{"formula": "monoclinic Ga2Al5SiP2Sb6", "sg": "Cm, monoclinic", "case": "two dopants in close proximity", "xc": "DFT (PBEsol)", "remark": "doubtful: the reference from which the result counts may be unsound", "defect–defect interaction energy (negative if attractive) [eV]": -0.179}
{"formula": "monoclinic Bi6O3GeS5", "sg": "Cm, monoclinic", "case": "two dopants in close proximity", "xc": "HSE06 hybrid DFT", "remark": "doubtful: it includes the strain energy of another functional's geometry", "defect–defect interaction energy (negative if attractive) [eV]": -1.383}
{"formula": "monoclinic La6Au3Cd2Cu10Sn9", "sg": "C2, monoclinic", "case": "intermediate pair", "xc": "HSE06 hybrid DFT", "remark": "doubtful: it includes the strain energy of another functional's geometry", "defect–defect interaction energy (negative if attractive) [eV]": -0.064}
{"formula": "monoclinic In6SnP4As2Sb", "sg": "C2, monoclinic", "case": "two solute atoms far from each other", "xc": "vdW-DF-cx", "remark": "doubtful: it includes the strain energy of another functional's geometry", "defect–defect interaction energy (negative if attractive) [eV]": 0.056}
{"formula": "monoclinic Ta-Mo-W compound Ta12MoW5", "sg": "Cm, monoclinic", "case": "intermediate pair", "xc": "OFR2", "remark": "doubtful: it includes the strain energy of another functional's geometry", "defect–defect interaction energy (negative if attractive) [eV]": -0.004}
{"formula": "tetragonal Rh8Al7Sb (rhodium aluminum antimonide)", "sg": "I4/mmm, tetragonal", "case": "two dopants in close proximity", "xc": "r2SCAN meta-GGA", "remark": "doubtful", "defect–defect interaction energy (negative if attractive) [eV]": -0.329}
{"formula": "Zn8BS9", "sg": "Cm", "case": "close pair", "xc": "r2SCAN+D3(BJ)", "remark": "doubtful", "defect–defect interaction energy (negative if attractive) [eV]": -0.968}
{"formula": "orthorhombic Ca2Ta25C27 (calcium tantalum carbide)", "sg": "Immm, orthorhombic", "case": "two dopants in close proximity", "xc": "r2SCAN meta-GGA", "remark": "doubtful", "defect–defect interaction energy (negative if attractive) [eV]": 0.125}
{"formula": "monoclinic Ca9Mg9Pd16Au2Si18", "sg": "C2/m, monoclinic", "case": "two solute atoms far from each other", "xc": "MACE-MPA-0 (machine-learned potential)", "defect–defect interaction energy (negative if attractive) [eV]": 0.007}
{"formula": "W8Ge2GaSi13", "sg": "Imm2", "case": "far pair", "xc": "optB88-vdW", "remark": "doubtful: it includes the strain energy of another functional's geometry", "defect–defect interaction energy (negative if attractive) [eV]": 0.271}
{"formula": "triclinic Ca-Cu-Al-Pb compound CaCu4Al7Pb", "sg": "P1, triclinic", "case": "intermediate pair", "xc": "r2SCAN+rVV10+SOC", "remark": "doubtful: it includes the strain energy of another functional's geometry", "defect–defect interaction energy (negative if attractive) [eV]": -0.262}
{"formula": "hexagonal Y3CuSnSeS6", "sg": "P63, hexagonal", "case": "two solute atoms far from each other", "xc": "DFT (PBEsol)", "defect–defect interaction energy (negative if attractive) [eV]": -0.049}
{"formula": "triclinic Na3Sr3La3O2F16", "sg": "P1, triclinic", "case": "two dopants in close proximity", "xc": "HISS", "remark": "doubtful: it includes the strain energy of another functional's geometry", "defect–defect interaction energy (negative if attractive) [eV]": -1.416}
{"formula": "orthorhombic Ta-Sc-V compound Ta4ScV7", "sg": "C2221, orthorhombic", "case": "intermediate pair", "xc": "HSE06 hybrid DFT", "remark": "doubtful: it includes the strain energy of another functional's geometry", "defect–defect interaction energy (negative if attractive) [eV]": -0.912}
{"formula": "monoclinic Y3Ta6ON11", "sg": "Cm, monoclinic", "case": "two solute atoms far from each other", "xc": "PET-OMAD-S (machine-learned potential)", "defect–defect interaction energy (negative if attractive) [eV]": 1.007}
{"formula": "monoclinic Zr2Sn4S5ClSe6", "sg": "Pm, monoclinic", "case": "two dopants in close proximity", "xc": "rVV10", "defect–defect interaction energy (negative if attractive) [eV]": 0.091}
{"formula": "rhombohedral CoSi31 (cobalt silicide)", "sg": "R3, rhombohedral", "case": "two dopants in close proximity", "xc": "r2SCAN meta-GGA", "remark": "doubtful", "defect–defect interaction energy (negative if attractive) [eV]": 0.410}
{"formula": "monoclinic ScTi7In2C4P2", "sg": "Cm, monoclinic", "case": "two dopants in close proximity", "xc": "HISS", "remark": "doubtful: it includes the strain energy of another functional's geometry", "defect–defect interaction energy (negative if attractive) [eV]": 0.229}
{"formula": "Mo2Al2B7C", "sg": "Fmm2", "case": "close pair", "xc": "r2SCAN+SOC", "remark": "doubtful: it includes the strain energy of another functional's geometry", "defect–defect interaction energy (negative if attractive) [eV]": 0.593}
{"formula": "monoclinic La6Cu3Zn10In2Ga9", "sg": "P2, monoclinic", "case": "two dopants in close proximity", "xc": "DFT (PBEsol)", "remark": "doubtful", "defect–defect interaction energy (negative if attractive) [eV]": 0.095}
{"formula": "Ga14Se7Bi2Te12", "sg": "P1", "case": "middle pair", "xc": "r2SCAN+rVV10", "remark": "doubtful: it includes the strain energy of another functional's geometry", "defect–defect interaction energy (negative if attractive) [eV]": -0.025}
{"formula": "monoclinic Ta2Nb5MoAsP7", "sg": "Cm, monoclinic", "case": "intermediate pair", "xc": "r2SCAN meta-GGA", "remark": "doubtful", "defect–defect interaction energy (negative if attractive) [eV]": -0.024}
{"formula": "monoclinic Zn8CdSe9 (zinc cadmium selenide)", "sg": "Cm, monoclinic", "case": "intermediate pair", "xc": "rVV10+U", "remark": "doubtful: it includes the strain energy of another functional's geometry", "defect–defect interaction energy (negative if attractive) [eV]": -0.057}
{"formula": "triclinic ScIn5CN5", "sg": "P1, triclinic", "case": "two solute atoms far from each other", "xc": "r2SCAN meta-GGA", "remark": "doubtful", "defect–defect interaction energy (negative if attractive) [eV]": -0.574}